Computed values

Q: What does r²SCAN+rVV10 give for hexagonal AgRaAs [#194]?
A: The ρ_calc is 7.79 g cm⁻³ and the cohesive energy is 3.48 eV atom⁻¹.